Computed values

Formula; Space group; Functional; Average volume per atom [Å³/atom]
MnRhSi; Pnma; DFT-r2SCAN; 13.9
WScO4; Cmmm; r²SCAN+U; 11.7